First-principles data

Q: What does r2SCAN give for interstitial Na in Zn3N2 in Ia-3?
A: The relaxation volume of one Na interstitial is 21.6 Å^3 and the ΔM_tot of the cell on adding one Na atom is 0.00 Bohr magnetons.